Calculated properties

amorphous SiO2 with 4.1 OH per nm², reaction O-H* + HfCp2Cl2 → O-Hf(C5H5)Cl2* + CpH (HfCp2Cl2 = dichlorobis(cyclopentadienyl)hafnium) at a full inhibitor layer of acetic acid (bound by AcOH + OH* → C2H3O2* + H2O; 3.4 per nm²), 1.45 nm² cell; optB88-vdW//r2SCAN+rVV10 (remark: not checked against measurements; a spectator ligand has slipped on or left its metal; one patch of a glass that a learned potential made; the slab has a lower form); ETS − E(separated reactants): 2.26 eV; ΔE‡ (from the adsorbed state): 3.42 eV; ETS(inhibited) − ETS(uninhibited), each at its best site: 2.34 eV; reaction energy before product desorption, relative to the separated reactants: 0.93 eV
bare Ru(0001), reaction [C2H3N3]* + Ru(tmm)(CO)3 → [C2H3N3]Ru(tmm)(CO)2* + CO (Ru(tmm)(CO)3 = tricarbonyl(trimethylenemethane)ruthenium) at a full inhibitor layer of 1,2,4-triazole (bound by triazole → C2H3N3*; 3.8 per nm²), 1.57 nm² cell; r2SCAN+rVV10 (remark: not checked against measurements; from a constrained structure, not a true saddle); ETS − E(separated reactants): 0.89 eV; ΔE‡ (from the adsorbed state): 1.62 eV
amorphous Al2O3 with 7.2 OH/nm², reaction Hf(NO3)4 → Hf(NO3)3* + NO3*, simulation cell cross-section 1.11 nm²; r2SCAN+rVV10 (remark: this method missed its lab check on barriers; a lower path may exist; one patch of a glass that a learned potential made; other bonds change too; the slab has a lower form); ETS − E(separated reactants): -0.58 eV
amorphous Si3N4 with 4.3 NH2 and 4.3 NH per nm², reaction Mo(cht)(CO)3 → Mo(cht)(CO)2* + CO (Mo(cht)(CO)3 = tricarbonyl(cycloheptatriene)molybdenum) at a full inhibitor layer of acetylacetone (enol) (bound by Hacac + NH2* → C5H7O2* + NH3; 3.4 per nm²), 1.16 nm² cell; ωB97M-V//r2SCAN+rVV10 (remark: not checked against measurements; from a constrained structure, not a true saddle; its edge-sharing tetrahedra may be unusually reactive; one patch of a glass that a learned potential made; the slab has a lower form); ETS − E(separated reactants): 5.52 eV; ΔE‡ (from the adsorbed state): 6.20 eV; ETS(inhibited) − ETS(uninhibited), each at its best site: 4.98 eV